Calculated properties

Compound; System; Theory; Remark; Bader atomic charge q(Hf) in the electronic ground state [e]; Final-state partial charge on Hf from Bader analysis, including the charge of the core hole [e]
hydroxylated monoclinic HfO2(-111), with 2.3 terminal OH, 2.3 bridging OH and 2.3 H2O per nm²; "surface Hf atom (bonded to 6 O, and to O of the adsorbate; 1.9 Å below the adsorbate-free surface's top heavy atom) beside reacted acetic acid (split into C2H3O2 (on Hf) and H (on O)), coverage 0.76 per nm²"; r2SCAN on r2SCAN+rVV10 geometries; other products may be lower; 2.67; 2.83